Calculated properties

At the PBE0-D3(BJ)/SMD//B3LYP-D4 level, the bond-cleaving attack of F⁻ in water on the Zr–N bond of ZrF3-NHZr(OH)3 (a model cluster for an oxidized Zr nitride surface) (3 additional explicit water molecules, 1 M etchant, pathway in which the metal first binds the incoming group) (remark: this method missed its lab check; the metal has fewer neighbors than in many solids, so may react far more easily than its film; the metal may hold too few waters; ωB97M-V's barriers on metals are below measured ones; forms with a further bridge, which can be much lower, were left out) shows a Δ‡G at 25 °C (greatest increase from the reactants or any preceding local minimum) of 77.3 kJ mol⁻¹ and a log₁₀(k_TST/s⁻¹) per bond (25 °C, [etchant] = 1 M) of -0.7.

At the DLPNO-CCSD(T)/CBS//B3LYP-D4 plus ωB97M-V/SMD solvation level, the oxidation of the Si–H bond in SiHF2-H by HO2⁻ in water (with 3 extra water molecules treated explicitly, 1 mol L⁻¹ etchant, oxidation via a multistep mechanism) (remark: this method missed its lab check) shows a Δ‡G at 25 °C (greatest increase from the reactants or any preceding local minimum) of 82.3 kJ mol⁻¹ and a log₁₀(k_TST/s⁻¹) per bond (25 °C, [etchant] = 1 M) of -1.6.

According to ωB97M-V/C-PCM//B3LYP-D4, the aqueous cleavage of the Si-N bond of Si(NH2)2(OH)-NHSiH3 (a cluster model of silicon nitride) by NH3 (3 further explicit waters, etchant at 1 mol/L, an alternative to the lowest path found, associative path) (remark: this method missed its lab check; ωB97M-V's Si-N barriers are far below those from measured etch rates) has a Δ‡G at 25 °C (greatest increase from the reactants or any preceding local minimum) of 104.7 kJ mol⁻¹.

According to PBE0-D3(BJ)/SMD//B3LYP-D4, the aqueous oxidation of the Si-Si bond of SiH-Si across the dimer of a nine-atom cage cut from Si(100) and capped with H (a cluster model of silicon) by H2O2 (with 3 extra water molecules treated explicitly, 1 mol L⁻¹ etchant, oxidation via a multistep mechanism) (remark: this method missed its lab check) has a Δ‡G at 25 °C (greatest increase from the reactants or any preceding local minimum) of 113.5 kJ mol⁻¹ and a log₁₀(k_TST/s⁻¹) per bond (25 °C, [etchant] = 1 M) of -7.1.

According to LC-ωPBE-D3(BJ)/SMD//B3LYP-D4, Ge-H bond scission by HF in GeH(GeH3)2-H (a Ge model cluster) in water (no further explicit waters, etchant at 1 mol/L, direct path with no adduct) (remark: this method missed its lab check; ωB97M-V's barriers for Ge and SiGe are far above those from measured etch rates) has a Δ‡G at 25 °C (greatest increase from the reactants or any preceding local minimum) of 176.6 kJ mol⁻¹ and a log₁₀(k_TST/s⁻¹) per bond (25 °C, [etchant] = 1 M) of -18.1.

At the ωB97M-V/SMD//B3LYP-D4 level, the aqueous cleavage of the Sb-O bond of Sb(OH)2-OSb(OH)2 (a cluster model of the native oxide of a III-V compound of Sb) by water (3 further explicit waters, in pure water, an alternative to the lowest path found, associative path) (remark: this method missed its lab check; rough, as a constrained structure stands in for a saddle) shows a Δ‡G at 25 °C (greatest increase from the reactants or any preceding local minimum) of 86.0 kJ mol⁻¹.

According to r2SCAN-D4/SMD//B3LYP-D4, the aqueous reaction between HF and Si(OH)2F-H that breaks the Si–H bond (associative attack at 1 molar etchant, with 3 more water molecules included explicitly) (remark: this method missed its lab check) has a Δ‡G at 25 °C (greatest increase from the reactants or any preceding local minimum) of 50.1 kJ mol⁻¹ and a log₁₀(k_TST/s⁻¹) per bond (25 °C, [etchant] = 1 M) of 4.0.

At the LC-ωPBE-D3(BJ)/SMD//B3LYP-D4 level, Si-Si bond oxidation in an aqueous medium with ClO⁻ as the oxidant (silicon represented by a SiH2(SiH3)-SiH3 cluster) (alternative to the lowest reaction path found, via single-step oxidation, 3 extra explicit waters, c(etchant) = 1 mol/L) (remark: this method missed its lab check) shows a Δ‡G at 25 °C (greatest increase from the reactants or any preceding local minimum) of 84.0 kJ mol⁻¹.

According to ωB97M-V/SMD//B3LYP-D4, the aqueous cleavage of the Si-O bond of Si(CH3)2(OH)-OSi(OH)3 (a cluster model of a low-k organosilicate) by HF2⁻ (3 further explicit waters, etchant at 1 mol/L, direct path with no adduct) (remark: this method missed its lab check; a lower path may exist) has a Δ‡G at 25 °C (greatest increase from the reactants or any preceding local minimum) of 79.0 kJ mol⁻¹, a log₁₀(k_TST/s⁻¹) per bond (25 °C, [etchant] = 1 M) of -1.1 and an Eyring log(k2/M⁻¹ s⁻¹) per bond at 25 °C and infinite dilution of -1.1.

At the PBE0-D3(BJ)/SMD//B3LYP-D4 level, Si–C bond cleavage by HF in the low-k organosilicate cluster model SiF3-CH3 in aqueous solution (no further explicit waters, etchant at 1 mol/L, direct path with no adduct) (remark: this method missed its lab check) shows a Δ‡G at 25 °C (greatest increase from the reactants or any preceding local minimum) of 163.3 kJ mol⁻¹ and a log₁₀(k_TST/s⁻¹) per bond (25 °C, [etchant] = 1 M) of -15.8.

At the DLPNO-CCSD(T)/CBS//B3LYP-D4 plus ωB97M-V/SMD solvation level, Si–H bond cleavage in SiH(SiH3)2-H (Si cluster model) by H2O in aqueous solution (1 further explicit water, in pure water, direct path with no adduct) (remark: this method missed its lab check) shows a Δ‡G at 25 °C (greatest increase from the reactants or any preceding local minimum) of 176.9 kJ mol⁻¹ and a log₁₀(k_TST/s⁻¹) per bond (pure H₂O, 25 °C) of -18.2.

At the ωB97M-V/C-PCM//B3LYP-D4 level, the aqueous cleavage of the Si-O bond of Si(SiH3)3-OH (a cluster model of silicon) by F⁻ (associative attack at 1 molar etchant, with 3 more water molecules included explicitly) (remark: this method missed its lab check) shows a Δ‡G at 25 °C (greatest increase from the reactants or any preceding local minimum) of 76.1 kJ mol⁻¹ and a log₁₀(k_TST/s⁻¹) per bond (25 °C, [etchant] = 1 M) of -0.5.

At the LC-ωPBE-D3(BJ)/SMD//B3LYP-D4 level, the Si etch reaction in which HF2⁻(aq) accompanied by NH4⁺(aq) cleaves the Si-Si bond of the model cluster Si(OH)3-SiH3 (associative alternative to the most favorable pathway found, 1 M etchant as a preformed complex, 3 added explicit waters) (remark: this method missed its lab check) shows a Δ‡G at 25 °C (greatest increase from the reactants or any preceding local minimum) of 106.6 kJ mol⁻¹.

According to r2SCAN-D4/SMD//B3LYP-D4, the aqueous cleavage of the Si-O bond of SiF2-O in the ring SiF2O(SiH2O)3 (a cluster model of SiO2) by HF with H3O⁺ (3 further explicit waters, etchant at 1 mol/L, its parts already together, associative path) (remark: this method missed its lab check) has a Δ‡G at 25 °C (greatest increase from the reactants or any preceding local minimum) of 52.3 kJ mol⁻¹ and a log10(k_Eyring/s⁻¹) per bond at 25 °C with 1 mol/L pre-associated etchant of 3.6.

According to r2SCAN-D4/SMD//B3LYP-D4, Si-Si bond cleavage in SiH(SiH3)2-SiH3 (a cluster model of silicon) by HCl in aqueous solution (3 additional explicit water molecules, 1 M preassociated etchant, direct pathway without adduct formation) (remark: this method missed its lab check) has a Δ‡G at 25 °C (greatest increase from the reactants or any preceding local minimum) of 144.5 kJ mol⁻¹ and a log10(k_Eyring/s⁻¹) per bond at 25 °C with 1 mol/L pre-associated etchant of -12.5.

At the LC-ωPBE-D3(BJ)/SMD//B3LYP-D4 level, the aqueous reaction in which the HO2⁻ anion oxidizes the silicon–tin bond of the SiGeSn model cluster SiH3-SnH3 (with 3 extra water molecules treated explicitly, 1 mol L⁻¹ etchant, oxidation via a multistep mechanism) (remark: this method missed its lab check) shows a Δ‡G at 25 °C (greatest increase from the reactants or any preceding local minimum) of 66.4 kJ mol⁻¹ and a log₁₀(k_TST/s⁻¹) per bond (25 °C, [etchant] = 1 M) of 1.2.

According to r2SCAN-D4/SMD//B3LYP-D4, the aqueous cleavage of the Si-N bond of Si(OSi(OH)3)(OH)2-NHSiH3 (a cluster model of nitride with silica on it) by water (helped by H3PO4) (associative attack at 1 molar etchant, with 3 more water molecules included explicitly) (remark: this method missed its lab check; ωB97M-V's Si-N barriers are far below those from measured etch rates) has a Δ‡G at 25 °C (greatest increase from the reactants or any preceding local minimum) of 30.7 kJ mol⁻¹ and a log₁₀(k_TST/s⁻¹) per bond (25 °C, [etchant] = 1 M) of 7.4.

At the LC-ωPBE-D3(BJ)/SMD//B3LYP-D4 level, the aqueous cleavage of the Si-Ge bond of SiH3-GeH3 (a cluster model of SiGe) by HF (3 further explicit waters, etchant at 1 mol/L, an alternative to the lowest path found, associative path) (remark: this method missed its lab check; rough, as a constrained structure stands in for a saddle; ωB97M-V's barriers for Ge and SiGe are far above those from measured etch rates) shows a Δ‡G at 25 °C (greatest increase from the reactants or any preceding local minimum) of 107.8 kJ mol⁻¹.

At the LC-ωPBE-D3(BJ)/SMD//B3LYP-D4 level, Ge-S bond breaking by HBr(aq) in GeS2 modeled as a GeH2(OH)-SGeH3 cluster (3 additional explicit water molecules, 1 M preassociated etchant, direct pathway without adduct formation) (remark: this method missed its lab check) shows a Δ‡G at 25 °C (greatest increase from the reactants or any preceding local minimum) of 72.4 kJ mol⁻¹ and a log10(k_Eyring/s⁻¹) per bond at 25 °C with 1 mol/L pre-associated etchant of 0.1.

At the DLPNO-CCSD(T)/CBS//B3LYP-D4 plus ωB97M-V/SMD solvation level, the aqueous cleavage of the B-O bond of B(OH)2-OPO(OH)2 (a cluster model of borophosphosilicate glass) by HF (3 further explicit waters, etchant at 1 mol/L, associative path) (remark: this method missed its lab check) shows a Δ‡G at 25 °C (greatest increase from the reactants or any preceding local minimum) of 40.1 kJ mol⁻¹ and a log₁₀(k_TST/s⁻¹) per bond (25 °C, [etchant] = 1 M) of 5.8.

According to ωB97M-V/SMD//B3LYP-D4, the aqueous cleavage of the Si-O bond of Si(CH2Cl)(OH)2-OSiH3 (a cluster model of a low-k film or a silane's monolayer) by water (helped by H3PO4) (explicit solvation by 3 further H2O, 1 mol dm⁻³ etchant, associative mechanism as an alternative to the lowest route found) (remark: this method missed its lab check) has a Δ‡G at 25 °C (greatest increase from the reactants or any preceding local minimum) of 93.8 kJ mol⁻¹.

At the ωB97M-V/SMD//B3LYP-D4 level, the rupture of the Si–N bond of Si(NHSiH3)2F-NHSiH3 (a molecular model of silicon nitride) by the OH⁻ anion together with the N(CH3)4⁺ cation in water (3 extra explicit H2O, [preassociated etchant] = 1 M, associative mechanism) (remark: this method missed its lab check; ωB97M-V's Si-N barriers are far below those from measured etch rates) shows a Δ‡G at 25 °C (greatest increase from the reactants or any preceding local minimum) of 38.0 kJ mol⁻¹ and a log10(k_Eyring/s⁻¹) per bond at 25 °C with 1 mol/L pre-associated etchant of 6.1.

According to r2SCAN-D4/SMD//B3LYP-D4, Si-Si bond cleavage in Si(OH)3-SiH3 (a cluster model of silicon) by HF2⁻ in aqueous solution (associative attack at 1 molar etchant, with 4 more water molecules included explicitly) (remark: this method missed its lab check) has a Δ‡G at 25 °C (greatest increase from the reactants or any preceding local minimum) of 48.3 kJ mol⁻¹ and a log₁₀(k_TST/s⁻¹) per bond (25 °C, [etchant] = 1 M) of 4.3.

According to r2SCAN-D4/SMD//B3LYP-D4, Ga–As bond cleavage in GaCl2(H2O)-AsH2 (a cluster model of GaAs) by OH⁻ in aqueous solution (extra explicit H2O: 3, etchant: 1 mol/L, reaction type: hydrolysis) (remark: this method missed its lab check; the metal has fewer neighbors than in many solids, so may react far more easily than its film; the metal may hold too few waters; ωB97M-V's barriers on metals are below measured ones) has a Δ‡G at 25 °C (greatest increase from the reactants or any preceding local minimum) of 102.5 kJ mol⁻¹ and a log₁₀(k_TST/s⁻¹) per bond (25 °C, [etchant] = 1 M) of -5.2.